First-principles data

With r2SCAN with spin–orbit coupling, we obtain for AuInSnSe$_3$ (Cmcm, no. 63) a hole-band spin splitting of 0.00 meV, a valence-band spin-splitting coefficient α of 0.00 eV Å, a spin splitting Δ$_{CB}$ of 0.00 meV and a k-linear conduction-band spin-splitting coefficient of 0.00 eV Å.

Calculations on stannite-type copper zinc germanium sulfide with r2SCAN with spin–orbit coupling yield a hole-band spin splitting of 0.00 meV, a valence-band spin-splitting coefficient α of 0.07 eV Å, a spin splitting Δ$_{CB}$ of 0.00 meV and a k-linear conduction-band spin-splitting coefficient of 0.12 eV Å.

Calculations on Sr3In2(SeO3)6 (R-3c) with r2SCAN with spin–orbit coupling yield a hole-band spin splitting of 0.00 meV, a valence-band spin-splitting coefficient α of 0.00 eV Å, a spin splitting Δ$_{CB}$ of 0.00 meV and a k-linear conduction-band spin-splitting coefficient of 0.00 eV Å.

With r2SCAN with spin–orbit coupling, we obtain for C$_{34}$H$_{22}$N$_2$S$_6$ (P$\bar{1}$, no. 2) a hole-band spin splitting of 0.00 meV, a valence-band spin-splitting coefficient α of 0.00 eV Å, a spin splitting Δ$_{CB}$ of 0.00 meV and a k-linear conduction-band spin-splitting coefficient of 0.00 eV Å.

With r2SCAN with spin–orbit coupling, we obtain for Cd3PCl3 (P-3m1) a hole-band spin splitting of 0.00 meV, a valence-band spin-splitting coefficient α of 0.00 eV Å, a spin splitting Δ$_{CB}$ of 0.00 meV and a k-linear conduction-band spin-splitting coefficient of 0.00 eV Å.

Calculations on 2H-WSe$_2$ (P6$_3$/mmc, no. 194) with r2SCAN with spin–orbit coupling yield a hole-band spin splitting of 0.00 meV, a valence-band spin-splitting coefficient α of 0.00 eV Å, a spin splitting Δ$_{CB}$ of 0.00 meV and a k-linear conduction-band spin-splitting coefficient of 0.00 eV Å.

Calculations on Ba$_2$CrO$_5$ (I4mm, no. 107) with r2SCAN with spin–orbit coupling yield a hole-band spin splitting of 0.00 meV and a spin splitting Δ$_{CB}$ of 0.00 meV.

Calculations on RbCu$_2$TaTe$_4$ (Ama2, no. 40) with r2SCAN with spin–orbit coupling yield a hole-band spin splitting of 10 meV, a valence-band spin-splitting coefficient α of 0.32 eV Å, a spin splitting Δ$_{CB}$ of 70 meV and a k-linear conduction-band spin-splitting coefficient of 0.33 eV Å.

With r2SCAN with spin–orbit coupling, we obtain for Ca$_2$GaTaO$_6$ (P2$_1$/c, no. 14) a hole-band spin splitting of 0.00 meV, a valence-band spin-splitting coefficient α of 0.00 eV Å, a spin splitting Δ$_{CB}$ of 0.00 meV and a k-linear conduction-band spin-splitting coefficient of 0.00 eV Å.

Calculations on TiO(SO4) (Pnma) with r2SCAN with spin–orbit coupling yield a hole-band spin splitting of 0.00 meV, a valence-band spin-splitting coefficient α of 0.00 eV Å, a spin splitting Δ$_{CB}$ of 0.00 meV and a k-linear conduction-band spin-splitting coefficient of 0.00 eV Å.

With r2SCAN with spin–orbit coupling, we obtain for ordered Sr$_{0.2}$Ca$_{0.8}$Te (I4/mmm, no. 139) a hole-band spin splitting of 0.00 meV, a valence-band spin-splitting coefficient α of 0.00 eV Å, a spin splitting Δ$_{CB}$ of 0.00 meV and a k-linear conduction-band spin-splitting coefficient of 0.00 eV Å.

With r2SCAN with spin–orbit coupling, we obtain for Cs$_2$NaIrH$_6$ (P$\bar{3}$m1, no. 164) a hole-band spin splitting of 0.00 meV, a valence-band spin-splitting coefficient α of 0.00 eV Å, a spin splitting Δ$_{CB}$ of 0.00 meV and a k-linear conduction-band spin-splitting coefficient of 0.00 eV Å.

Calculations on Zr$_2$Ni$_2$AlSb (I$\bar{4}$2d, no. 122) with r2SCAN with spin–orbit coupling yield a hole-band spin splitting of 14 meV, a spin splitting Δ$_{CB}$ of 0.00 meV and a k-linear conduction-band spin-splitting coefficient of 0.06 eV Å.

With r2SCAN with spin–orbit coupling, we obtain for ordered TlIn$_{0.5}$Al$_{0.5}$F$_3$ (R$\bar{3}$, no. 148) a hole-band spin splitting of 0.00 meV, a valence-band spin-splitting coefficient α of 0.00 eV Å, a spin splitting Δ$_{CB}$ of 0.00 meV and a k-linear conduction-band spin-splitting coefficient of 0.00 eV Å.

Calculations on BaCa$_2$Ti$_2$O$_7$ (I4/mmm, no. 139) with r2SCAN with spin–orbit coupling yield a hole-band spin splitting of 0.00 meV, a valence-band spin-splitting coefficient α of 0.00 eV Å, a spin splitting Δ$_{CB}$ of 0.00 meV and a k-linear conduction-band spin-splitting coefficient of 0.00 eV Å.

Calculations on Rb$_2$KAlP$_2$ (Ibam, no. 72) with r2SCAN with spin–orbit coupling yield a hole-band spin splitting of 0.00 meV, a valence-band spin-splitting coefficient α of 0.00 eV Å, a spin splitting Δ$_{CB}$ of 0.00 meV and a k-linear conduction-band spin-splitting coefficient of 0.00 eV Å.

With r2SCAN with spin–orbit coupling, we obtain for MgCoGaO$_4$ (P4$_1$22, no. 91) a hole-band spin splitting of 6 meV and a spin splitting Δ$_{CB}$ of 0.00 meV.

Calculations on SrSO$_4$ (Pnma, no. 62) with r2SCAN with spin–orbit coupling yield a hole-band spin splitting of 0.00 meV, a valence-band spin-splitting coefficient α of 0.00 eV Å, a spin splitting Δ$_{CB}$ of 0.00 meV and a k-linear conduction-band spin-splitting coefficient of 0.00 eV Å.

With r2SCAN with spin–orbit coupling, we obtain for NaAg(NO3)2 (C2/c) a hole-band spin splitting of 0.00 meV, a valence-band spin-splitting coefficient α of 0.00 eV Å, a spin splitting Δ$_{CB}$ of 0.00 meV and a k-linear conduction-band spin-splitting coefficient of 0.00 eV Å.

With r2SCAN with spin–orbit coupling, we obtain for RbPH$_2$ (C2/c, no. 15) a hole-band spin splitting of 0.00 meV, a valence-band spin-splitting coefficient α of 0.00 eV Å, a spin splitting Δ$_{CB}$ of 0.00 meV and a k-linear conduction-band spin-splitting coefficient of 0.00 eV Å.

Calculations on Ge(N2H6)F6·H2O (Pnma) with r2SCAN with spin–orbit coupling yield a hole-band spin splitting of 0.00 meV, a valence-band spin-splitting coefficient α of 0.00 eV Å, a spin splitting Δ$_{CB}$ of 0.00 meV and a k-linear conduction-band spin-splitting coefficient of 0.00 eV Å.

With r2SCAN with spin–orbit coupling, we obtain for In$_3$ZrF$_7$ (P1, no. 1) a hole-band spin splitting of 0.00 meV and a spin splitting Δ$_{CB}$ of 10 meV.

With r2SCAN with spin–orbit coupling, we obtain for LuBiTe3 (R3m) a hole-band spin splitting of 160 meV, a spin splitting Δ$_{CB}$ of 360 meV and a k-linear conduction-band spin-splitting coefficient of 3.5 eV Å.

Calculations on C$_{22}$H$_{28}$Cd$_3$N$_2$O$_{14}$P$_2$ (P$\bar{1}$, no. 2) with r2SCAN with spin–orbit coupling yield a hole-band spin splitting of 0.00 meV, a valence-band spin-splitting coefficient α of 0.00 eV Å, a spin splitting Δ$_{CB}$ of 0.00 meV and a k-linear conduction-band spin-splitting coefficient of 0.00 eV Å.

With r2SCAN with spin–orbit coupling, we obtain for LaMgB$_3$O$_7$ (Cmme, no. 67) a hole-band spin splitting of 0.00 meV, a valence-band spin-splitting coefficient α of 0.00 eV Å, a spin splitting Δ$_{CB}$ of 0.00 meV and a k-linear conduction-band spin-splitting coefficient of 0.00 eV Å.

With r2SCAN with spin–orbit coupling, we obtain for RbScTe$_2$ (P6$_3$/mmc, no. 194) a hole-band spin splitting of 0.00 meV, a valence-band spin-splitting coefficient α of 0.00 eV Å, a spin splitting Δ$_{CB}$ of 0.00 meV and a k-linear conduction-band spin-splitting coefficient of 0.00 eV Å.

Calculations on C$_{12}$H$_{12}$Br$_2$CdN$_2$ (C2/c, no. 15) with r2SCAN with spin–orbit coupling yield a hole-band spin splitting of 0.00 meV, a valence-band spin-splitting coefficient α of 0.00 eV Å, a spin splitting Δ$_{CB}$ of 0.00 meV and a k-linear conduction-band spin-splitting coefficient of 0.00 eV Å.

Calculations on Li$_{10}$B$_{14}$O$_{25}$Br$_2$ (F23, no. 196) with r2SCAN with spin–orbit coupling yield a hole-band spin splitting of 37 meV, a valence-band spin-splitting coefficient α of 0.13 eV Å and a spin splitting Δ$_{CB}$ of 0.00 meV.

With r2SCAN with spin–orbit coupling, we obtain for Ba$_2$S$_3$ (Cm, no. 8) a hole-band spin splitting of 0.00 meV, a valence-band spin-splitting coefficient α of 0.05 eV Å and a spin splitting Δ$_{CB}$ of 12 meV.

Calculations on Ba$_7$Zr(BO$_3$)$_6$ (R$\bar{3}$, no. 148) with r2SCAN with spin–orbit coupling yield a hole-band spin splitting of 0.00 meV, a valence-band spin-splitting coefficient α of 0.00 eV Å, a spin splitting Δ$_{CB}$ of 0.00 meV and a k-linear conduction-band spin-splitting coefficient of 0.00 eV Å.

With r2SCAN with spin–orbit coupling, we obtain for Cs2ThF6 (Immm) a hole-band spin splitting of 0.00 meV, a valence-band spin-splitting coefficient α of 0.00 eV Å, a spin splitting Δ$_{CB}$ of 0.00 meV and a k-linear conduction-band spin-splitting coefficient of 0.00 eV Å.

With r2SCAN with spin–orbit coupling, we obtain for Fr$_2$PoCl$_6$ (Fm$\bar{3}$m, no. 225) a hole-band spin splitting of 0.00 meV, a valence-band spin-splitting coefficient α of 0.00 eV Å, a spin splitting Δ$_{CB}$ of 0.00 meV and a k-linear conduction-band spin-splitting coefficient of 0.00 eV Å.